Simulation summary

At the DD-PBE0 on HSE06 geometries level, V_Ga-Al_Ga in InGaZnO4 in P2/m (Ga and Zn ordered in rows, charge -2, spin 1/2, about Cs symmetry, nucleus: In with 6 O at 2.16 to 2.24 Å, 3.08 Å from the atom with the most spin) (remark: the isotropic part lacks core polarization) shows an isotropic ¹¹⁵In hyperfine coupling a of -14.8 MHz and an axial ¹¹⁵In hyperfine coupling b (A∥ = a + 2b) of -0.66 MHz.
At the DD-PBE0 on HSE06 geometries level, the S_O defect in cubic In2O3 (charge +1, spin 1/2, about C1 symmetry, nucleus: In with 6 O at 2.12 to 2.25 Å, 3.57 Å from the atom with the most spin) (remark: this charge is never the stable one; the isotropic part lacks core polarization) shows an isotropic ¹¹⁵In hyperfine coupling a of -51.0 MHz and an axial ¹¹⁵In hyperfine coupling b (A∥ = a + 2b) of -1.34 MHz.
According to HSE06, the V_P defect in InP (charge +2, spin 1/2, about C3v symmetry, nucleus: In with 3 P at 2.51 Å, 4.64 Å from the atom with the most spin) (remark: this charge is never the stable one; the isotropic part lacks core polarization) has an isotropic ¹¹⁵In hyperfine coupling a of 58.3 MHz and an axial ¹¹⁵In hyperfine coupling b (A∥ = a + 2b) of 33.3 MHz.